Simulation summary

According to HSE06, the Ni3V2 (001) surface (space group Cmcm, no. 63) (8.2 Å thick film) (remark: doubtful: it includes the strain energy of another functional's geometry) has a γ_surf of 2.30 J/m^2.
According to r2SCAN, a neutral vacancy on the Ti sublattice (V_{Ti}) in NO2TiY (space group I212121, no. 24) (40-atom supercell, referenced to the pure elements) has an E_f of 8.48 eV.